DFT results

AM05 run on Ge2NPO [Cc], (010) surface, 6.2 Å film (remark: doubtful: it includes the strain energy of another functional's geometry) finished: specific surface energy = 0.67 J/m2
GGA-PBE run on TlAs [F-43m], (110) surface, 11.2 Å film finished: specific surface energy = 0.31 J/m2
rev-vdW-DF2 run on MgAgAs-type PbAuY (110) surface, t_film = 11.9 Å (remark: doubtful: it includes the strain energy of another functional's geometry) finished: specific surface energy = 1.20 J/m2
GGA-PBE run on B1 aluminium nitride (001) surface, t_film = 12.2 Å finished: specific surface energy = 1.33 J/m2